DFT results

crystal & case & functional & remark & result \\
\hline
amorphous In-Ga-Zn oxide (In:Ga:Zn = 3:1:1) & O atom (bonded to 1 In and 2 Ga; 2.86 Å from the defect) at interstitial H (charge -1; as a hydroxyl; nearest metals Ga at 2.4 Å, Zn at 2.7 Å, Ga at 2.8 Å, Zn at 2.8 Å and Zn at 3.0 Å) & LAK on r²SCAN geometries & such values missed their lab check; a learned potential made the glass; it may ionize in a larger cell; metals trap two of the electrons, and in HSE06 such forms are almost never as stable as charge +1; includes a lasting rearrangement of the glass & ¹⁷O quadrupole coupling C_Q (eQV_zz/h) 5.28 MHz \\
an isolated pair of neutral C and Sb atoms & lowest electronic state found, positive if the Sb end is positive & scalar-relativistic r²SCAN & - & dipole moment at a separation of 0.5 Å 3.02 D; dipole moment at a separation of 0.6 Å 3.04 D; dipole moment at a separation of 0.7 Å 2.76 D; dipole moment at a separation of 0.8 Å -1.68 D; dipole moment at a separation of 0.9 Å -1.41 D; dipole moment at a separation of 1 Å 0.19 D \\
an O vacancy in amorphous In-Zn oxide (In:Zn = 1:5) & 150-atom sample no. 4 & HSE06 (relaxed in HSE06) + transition-state theory with r²SCAN prefactors & a learned potential made the glass; not checked against measurements; the highest saddle's energy is only estimated & activation energy E_a for diffusion of the defect with charge +2 between 100 and 400 °C 1.21 eV; log10 of the Arrhenius prefactor of the diffusivity in cm²/s for charge +2 between 100 and 400 °C -0.9 \\
the reaction SiHOC(CH3)(CHC(CH3)(O))* → SiOC(CH3)(CHC(CH3)(O))* + H* on Si-terminated MnP-type RhSi(011) (axes b < a < c) & - & rev-vdW-DF2 & - & stretched Si-H bond length in the TS geometry (bond breaking) 2.04 Å; imaginary frequency of the transition state (magnitude, rigid slab) 486 cm-1; transition-state net Bader charge of the adsorbate -0.94 e; ZPE correction to the forward barrier -0.11 eV \\
SiBrI adsorbed on C54-TiSi₂(111) with Si termination & - & rev-vdW-DF2 & some starts fell apart, so it may be short-lived & Bader charge on the adsorbate (net) -0.30 e; work function change upon adsorption at one adsorbate per 1.36 nm² 0.17 eV; maximum harmonic vibrational wavenumber of the adsorbate 393 cm-1 \\
Si(111) covered by 1 ML H (one per top Si atom) & etch step (*Si)SiH(OH)2 + H(g) → *Si• + SiH2(OH)2(g) (H• breaking the last Si-Si back bond), 1.15 nm² surface cell & HSE06-D3(BJ)//r²SCAN+rVV10 with a CCSD(T) cluster correction & this method missed its lab check on barriers; no saddle was found; semilocal DFT tends to lower or remove radicals' barriers & maximum energy climb along the path through desorption, from any state to a later one 0.30 eV \\
SiH2(NHtBu)2 adsorbed on bare anatase TiO2(101) & non-dissociative adsorption, θ = 0.52 nm⁻² & rev-vdW-DF2//r²SCAN+rVV10 & not checked against measurements; at best metastable, as a reacted form is lower in r2SCAN+rVV10 & energy of adsorption, negative when adsorption is favorable -1.22 eV \\
amorphous Si₃N₄ with 4.3×10¹⁴ cm⁻² NH₂ and 4.3×10¹⁴ cm⁻² NH & reaction [C7H5O2]* + MoCl5 → Cl* + [C7H5O2]MoCl4 at a full inhibitor layer of benzoic acid (bound by PhCOOH + NH2* → C7H5O2* + NH3; 4.3 per nm²), less one molecule per cell,, 1.16 nm² supercell & HSE06-D3(BJ)//r²SCAN+rVV10 & not checked against measurements; its edge-sharing tetrahedra may be unusually reactive; its electronic state is in doubt; one patch of a glass that a learned potential made; the slab has a lower form & activation barrier from the adsorbed state 2.17 eV \\